| crystal | symmetry | method | formation energy from the elements [eV per atom] | experimental value |
|---|---|---|---|---|
| Ag5 Cs1 S3 | #51 | r2SCAN | -0.38 | - |
| S2 Si1 | #14 | r2SCAN+D4 | -0.76 | S2 Si1 (Ibam): formation enthalpy = -250.6 kJ/mol (298 K) |
| Al1 P1 S1 Zn1 | #160 | HSEsol | -0.85 | - |
| Ho4RhIn | F-43m | r2SCAN | -0.65 | - |
| AsTeS3 | P21/m | LDA | -0.01 | - |
| O6 Pr1 Sb1 Sr2 | #225 | r2SCAN | -2.73 | - |
| Ga1 Ho1 | #63 | optB86b-vdW | -0.65 | - |
| Cl4 F1 Sb1 | #82 | r2SCAN+D4 | -1.21 | - |